BaSr2Ru3O9 (R3m) was studied in DFT (PBEsol) (remark: doubtful: the cell and its end members may not have kept one structure), where its ΔE_mix vs. R-3m BaRuO3 and R-3m SrRuO3 equals 2.303 meV per atom.
Within SevenNet-0 (machine-learned potential), Ba2SrRu3O9 (R-3m) (remark: doubtful: the cell and its end members may not have kept one structure) is found to have a ΔE_mix vs. R-3m BaRuO3 and R-3m SrRuO3 of 4.392 meV per atom.